According to DFT (r2SCAN), Zn2STe [P3m1] (uniaxial [11-20] strain of +3%) has a lowest ω_opt(Γ) (< 0 if imaginary) of 36.41 cm-1.